Computed values

We ran r2SCAN+rVV10 on the (010) surface of RbTe3 in Cmcm and found that its specific surface energy is 0.16 J m-2.
We ran r2SCAN+rVV10 on the (10-10) surface of Ti2SiC MAX phase and found that its specific surface energy is 2.20 J m-2.
When the (100) surface of Hg30Be8SnTcSe40 in P1 is calculated with r2SCAN+rVV10, the specific surface energy is 0.39 J m-2.
When the (210) surface of cubic SrGeO3 is calculated with r²SCAN, the specific surface energy is 1.11 J m-2.
When the (01-11) surface of Al3TaN4 in P3m1 is calculated with r²SCAN, the specific surface energy is 2.03 J m-2.
When the (10-10) surface of Y6MoSb2 in P-62m is calculated with r²SCAN, the specific surface energy is 0.87 J m-2.
When the (10-16) surface of Ti3AlB4N2 in P63/mmc is calculated with r²SCAN, the specific surface energy is 2.91 J m-2.
When the (111) surface of Ta2NiRhBe2 in Cmcm (no spin) is calculated with r²SCAN, the specific surface energy is 2.64 J m-2.
When the (103) surface of La6Rh5 in Pnnm is calculated with r²SCAN, the specific surface energy is 0.96 J m-2.
We ran r²SCAN on the (116) surface of Ba2In2O5 in I4122 and found that its specific surface energy is 0.86 J m-2.
When the (120) surface of VO2F in P21/c is calculated with r2SCAN+rVV10, the specific surface energy is 0.33 J m-2.
When the (10-1) surface of Cs4Na2Li2Cu2Ga2Se5S3 in C2 is calculated with r²SCAN, the specific surface energy is 0.39 J m-2.
We ran r2SCAN+rVV10 on the (201) surface of Cs2TiTe3 in Cmcm and found that its specific surface energy is 0.23 J m-2.
We ran r²SCAN on the (101) surface of CdSc4Hf(AsO4)6 in Cm and found that its specific surface energy is 0.70 J m-2.
When the (0001) surface of KCdP in P63/mmc is calculated with r²SCAN, the specific surface energy is 0.40 J m-2.
We ran r²SCAN on the (211) surface of cubic quadruple perovskite CaMn7O12 and found that its specific surface energy is 1.33 J m-2.
We ran r2SCAN+rVV10 on the (10-1) surface of Na7Mg8CdOF23 in Pm and found that its specific surface energy is 0.91 J m-2.
We ran r²SCAN on the (111) surface of PtIn in Pm-3m and found that its specific surface energy is 0.85 J m-2.
We ran r²SCAN on the (110) surface of PtCu3 in Pm-3m and found that its specific surface energy is 1.88 J m-2.
When the (11-23) surface of Hf6Rh7As3Te4 in R3 is calculated with r²SCAN (remark: may be polar), the specific surface energy is 1.42 J m-2.
We ran r2SCAN+rVV10 on the (20-1) surface of Sb4Te3Se3 in Cm and found that its specific surface energy is 0.35 J m-2.
We ran r²SCAN on the (112) surface of WCoP in Pnma (spin-paired calculation) and found that its specific surface energy is 1.96 J m-2.
When the (110) surface of K2GaAlSe4 in I-42m is calculated with r²SCAN (remark: may be polar), the specific surface energy is 1.00 J m-2.
We ran r²SCAN on the (101) surface of Ga16Sn7GeO40 in Pmm2 and found that its specific surface energy is 1.05 J m-2.
We ran r²SCAN on the (001) surface of Hf3Cu4Sn4 in Cm and found that its specific surface energy is 1.29 J m-2.
When the (110) surface of Y4Ir3 in I-43d is calculated with r²SCAN, the specific surface energy is 1.33 J m-2.
We ran r²SCAN on the (001) surface of SmTc2Ge2 in I4/mmm and found that its specific surface energy is 1.46 J m-2.
When the (203) surface of Ga6Te5Se in Cmc21 is calculated with r2SCAN+rVV10, the specific surface energy is 0.58 J m-2.
We ran r2SCAN+rVV10 on the (110) surface of Nb3V in Fm-3m and found that its specific surface energy is 2.51 J m-2.
When the (110) surface of FeCoB8 in P-4m2 is calculated with r²SCAN, the specific surface energy is 0.69 J m-2.
We ran r²SCAN on the (331) surface of Mg3Cu2Al in Fd-3m and found that its specific surface energy is 1.22 J m-2.
When the (21-2) surface of Ba7Sr6Hg(O2)14 in P-1 is calculated with r²SCAN, the specific surface energy is 0.48 J m-2.